{"formula": "MgZn2N2", "sg": "P-3m1", "case": "(11-20) surface, 9.9 Å film", "xc": "PBEsol", "valence band maximum below the vacuum level [eV]": 4.43}
{"formula": "TiZr2S6", "sg": "P-3m1, No. 164", "case": "P atom occupying a S lattice site (P(S)) (site 2 of 3), 1 in 24", "xc": "HSE06+D3(BJ)", "remark": "doubtful", "net spin magnetisation per cell [μB]": 0.000, "max. atomic spin moment ms [μB]": 0.000}
{"formula": "Ga6PAs5", "sg": "C2, No. 5", "case": "neutral interstitial Cu (Cu(i)), 36-atom cell, from the pure elements", "xc": "r2SCAN", "defect formation enthalpy ΔHf [eV]": 2.39}
{"formula": "8H-ZnS", "sg": "P63mc, No. 186", "case": "I atom occupying a S lattice site (I(S)) (site 4 of 4), 12.5% I", "xc": "PBEsol", "remark": "doubtful: the moment doesn't fit the electron count, so bands are partly filled on this k-mesh", "net spin magnetisation per cell [μB]": 0.625, "max. atomic spin moment ms [μB]": 0.133}
{"formula": "Al4Pt2RhRu", "sg": "P4mm, No. 99", "case": "neutral missing Pt atom (v(Pt)) (next to 8 Al, 5 Pt and 1 Ru), 32-atom cell", "xc": "r2SCAN", "mean outward displacement of first-shell atoms from the defect site [Å]": -0.045, "displacement d_max of the most displaced host atom [Å]": 0.097}
{"formula": "Sn2Hf3S2Se8", "sg": "P-3m1, No. 164", "case": "neutral missing Se atom (v(Se)) (site 4 of 4), 45-atom cell, from the pure elements", "xc": "r²SCAN+D3(BJ)-ATM", "remark": "doubtful: it includes the strain energy of another functional's geometry", "defect formation enthalpy ΔHf [eV]": 4.00}
{"formula": "Ti2Ba3O6", "sg": "I4/mmm, No. 139", "xc": "PBEsol", "enthalpy of formation [eV/atom]": -2.94}
{"formula": "L12 InNi3", "case": "Sc atom occupying a Ni lattice site (Sc(Ni)), 1 in 24", "xc": "r2SCAN", "substitution energy E_sub [eV]": -0.62}
{"formula": "GaAlSeS", "sg": "P-3m1", "xc": "MACE-MPA-0+D3(BJ) (machine-learned potential)", "cell volume per atom [Å3/atom]": 23.0}
{"formula": "KGeVCl6", "sg": "P312", "case": "(11-20) surface, 9.8 Å film", "xc": "HSE06", "calculated band gap [eV]": 2.25}
{"formula": "(110)-oriented TaHfC2 surface", "sg": "P4/nmm, No. 129", "case": "9.0 Å film", "xc": "SG4", "WF [eV]": 3.49}
{"formula": "RhCo3TiMg3", "sg": "I212121, No. 24", "xc": "r2SCAN", "enthalpy of formation [eV/atom]": -0.09}
{"formula": "MgSc2CSb", "sg": "P2/m", "case": "B substituting for C, 1 in 6", "xc": "r2SCAN", "substitution energy E_sub [eV]": 0.76}
{"formula": "TiVC", "sg": "R3m", "case": "(11-20) surface, 4.5 Å film", "xc": "r2SCAN", "γ_surf [J/m2]": 3.12}
{"formula": "Ga13N2", "sg": "R-3m, No. 166", "xc": "r2SCAN", "B0 [GPa]": 75}
{"formula": "La8GeSe7", "sg": "I4/mmm, No. 139", "case": "S atom occupying a Se lattice site (S(Se)) (site 2 of 2), 1 in 14", "xc": "r2SCAN", "substitution energy E_sub [eV]": -0.31}